{"compound": "(10-1) Cu3GeO4 surface", "space_group": "C2/m", "method": "r²SCAN", "WF [eV]": 4.75}
{"compound": "LaYRhAl4Si2", "space_group": "P4/nmm", "method": "r²SCAN", "maximum magnetic moment on an individual atom [Bohr magnetons]": 0.14, "magnetization [T]": 0.03, "magnitude of the spin polarisation of the Fermi-level density of states [%]": 2, "energy by which FM order is favored over the best competing order [meV per magnetic atom]": 32}
{"compound": "YCrS3", "space_group": "Pnma", "system": "(121) surface", "method": "r2SCAN+rVV10", "surface energy σ [J/m^2]": 0.99}
{"compound": "Ti2FeCo2Sb3", "space_group": "P3m1", "method": "r²SCAN", "cell volume per atom [Å³/atom]": 17.9}